We ran LDA+SOC on ordered In<sub>0.5</sub>Ga<sub>0.5</sub>S (P-6m2) and found that its calculated maximum gap around the Fermi energy is 0.804 eV and its calculated HOMO-LUMO gap is 0.804 eV.
When the (010) surface of W2MoGeSi5 (Cm) (6.9 Å film) is calculated with PBE, the WF is 4.31 eV.
When MoSeTe (Cm) is calculated with PET-OMAD-S+D3(BJ) (machine-learned potential), the bulk elastic modulus is 69 GPa.
When antimony-site germanium (Ge<sub>Sb</sub>) in iron triantimonide (FeSb<sub>3</sub>) (Im-3) (1 out of 24) is calculated with PET-OMat-S (machine-learned potential), the energy of substitution is 0.48 eV.
When PdPt<sub>3</sub>Ge<sub>2</sub>Si<sub>2</sub> (Pm) is calculated with PBEsol, the crystallographic density D<sub>x</sub> is 11.99 g cm⁻³, the average nearest-neighbour interatomic distance is 2.454 Å, the cell parameter a is 5.709 Å, the lattice constant b is 3.598 Å, the unit-cell parameter c is 6.022 Å and the conventional unit cell angle β is 90.07 °.
We ran LDA on Sb substituting for Si in ScInSi2O7 (C2) (1 in 6) (remark: doubtful: it includes the strain energy of another functional's geometry) and found that its energy of substitution is 6.46 eV.
We ran HSE06 on the neutral selenium vacancy (V<sub>Se</sub>) (site 2 of 2) in rhombohedral indium monoselenide (28 atoms/cell) and found that its calculated maximum gap around the Fermi energy is 1.146 eV and its calculated HOMO-LUMO gap is 1.146 eV. In the lab, undoped InSe (γ, R3m) shows a band gap of 1.29 eV.
When the (11-20) surface of Mg2SSe (R3m) (6.2 Å film) is calculated with r2SCAN, the E<sub>vac</sub> − E<sub>CBM</sub> is 2.90 eV.